DFT results

orthorhombic silicon diarsenide / r²SCAN + spin-orbit coupling (remark: The undoped crystal's own electrons and holes change the coefficient by 10 μV/K or more up to 10¹⁸ per cm³ at 900 K, and the second set's often at heavier doping and lower temperature too. Those values hang on the gap, and on giving electrons and holes the same relaxation time. r2SCAN usually makes a gap too narrow. HSE06 gives these bands a gap of 1.50 eV) / undoped Seebeck coefficient with scattering by density of states (900 K): -21 μV/K
Ba2Rh3Ge (space group R-3m) / r²SCAN / energy above hull: 63 meV/atom
orthorhombic ZnNa2Si2O6 (space group Fdd2) / r²SCAN / rms displacement at 298 K (Si, a): 0.072 Å / rms displacement at 298 K (Si, b): 0.078 Å / rms displacement at 298 K (Si, c): 0.078 Å / rms displacement at 298 K (O, a): 0.096 Å / rms displacement at 298 K (O, b): 0.099 Å / rms displacement at 298 K (O, c): 0.109 Å
monoclinic FePbKOF6 (space group P2_1/m) / r²SCAN+U / mean electron effective mass: 29.00 electron masses
rhombohedral intermetallic Zr2WCo3 (space group R-3m) / r²SCAN + spin-orbit coupling / magnetic anisotropy constant: -0.061 MJ/m³ / magnetic anisotropy energy: -0.012 meV per magnetic atom
LaTixY1−xO3 (x = 0.625) (space group Pnma), random-alloy phase / r²SCAN+U / net spin moment: 0.00 μB/atom / volume above Vegard's law: 0.4 %
Na2HgO2 (space group I4/mmm), Li on Hg's site, in the growth that favours it most / r²SCAN with HSE06 band edges (remark: further charges may be stable) / formation energy with Fermi level in mid gap: 1.21 eV
orthorhombic CrMnAlB2 (chromium manganese aluminum boride) (space group Amm2) / r²SCAN + spin-orbit coupling / magnetic anisotropy constant: 0.044 MJ/m³ / magnetic anisotropy energy: 0.0065 meV per magnetic atom
Si (space group Ia-3), at 300 K / r²SCAN / tunnelling percent of conductivity: 1
monoclinic zirconium tritelluride (001) on top of silica(100) [I-42d] / r²SCAN+rVV10 (remark: this method failed a lab check: work of separation) / work of separation: 0.18 J/m²
NH4Te2 (space group I-42m) / r²SCAN+rVV10 / daylight through a 10 nm film: 66 %
rhombohedral GST124(0001) contacted by β′-TaRu(101) / r²SCAN+rVV10 with HSE06 band edges (remark: this method failed a lab check: a barrier's change between two metals on one substrate) / electron barrier: 0.00 eV / hole barrier: 0.13 eV
orthorhombic Ag2SrAsS4 (space group I222) / r²SCAN / net magnetic moment: 0.00 μB per atom
monoclinic As2TeSe2 (space group C2/m), F_Te / r²SCAN+rVV10 with HSE06 band edges / transition level above valence band (+1/-1): 0.69 eV / transition level below conduction band (+1/-1): 0.31 eV
monoclinic intermetallic Eu2Pt2In (space group C2/c) / r²SCAN+U / mean field temperature: 50 K / Curie Weiss temperature: 50 K / magnon bandwidth: 5.9 meV
hexagonal intermetallic Y3Ir2In3 (space group P-62m), Ir-193 Moessbauer spectrometry / r²SCAN / quadrupole splitting (Ir): 4.47 mm/s / field gradient Vzz (Ir): 29.0 ×10²¹ V/m² / field gradient's asymmetry (Ir): 0.00
orthorhombic lead bromide (001) contacted by orthorhombic nickel monosilicide (111) / r²SCAN+rVV10 with HSE06 band edges (remark: this method failed a lab check: a barrier's change between two metals on one substrate) / electron barrier: 0.84 eV
tetragonal intermetallic Nb3Cr2Ru (space group P4/mmm) / r²SCAN / magnon bandwidth: 352 meV
trigonal intermetallic LaMgAu2Ga2 (space group P-3m1) / r²SCAN / field gradient Vzz (Au): 14.6 ×10²¹ V/m² / field gradient's asymmetry (Au): 0.00 / quadrupole coupling size (Au): 193 MHz / highest NQR line (Au): 96.5 MHz
tetragonal intermetallic MnRh2Ga3 (space group P4/mmm) / r²SCAN + spin-orbit coupling / orbital moments (spins along c, Mn): 0.026 μB / orbital moments (spins along c, Rh): 0.005 μB / orbital moments (spins along a, Mn): 0.006 μB
monoclinic BaHf2O5 (barium hafnium oxide) (space group C2/m), Mn_Hf, Wyckoff 4i, x = 0.46, y = 0, z = 0.29, growth conditions giving the defect its lowest formation energy / r²SCAN with HSE06 band edges (remark: further charges may be stable) / formation energy with Fermi level in mid gap: 0.76 eV
monoclinic GdO2 (gadolinium oxide) (space group C2/m) / r²SCAN + spin-orbit coupling / magnetic anisotropy constant: 0.30 MJ/m³ / magnetic anisotropy energy: 0.075 meV per magnetic atom
monoclinic Ag2U3S8 (silver uranium sulfide) (space group C2/m) / r²SCAN+rVV10 shifted to the HSE06 gap / computed onset above band gap: 0.08 eV / onset of direct absorption at 10 per μm: 0.46 eV / direct absorption at 589 nm: 14 per μm / efficiency of an ideal solar cell 0.5 μm thick by direct absorption: 6.3 %
rhombohedral Sr2HgOsO6 (strontium mercury osmium oxide) (space group R3) / r²SCAN / field gradient Vzz (Hg): 60.1 ×10²¹ V/m² / field gradient's asymmetry (Hg): 0.12 / quadrupole coupling size (Hg): 562 MHz / highest NQR line (Hg): 282 MHz / field gradient Vzz (Os): -21.0 ×10²¹ V/m² / field gradient's asymmetry (Os): 0.91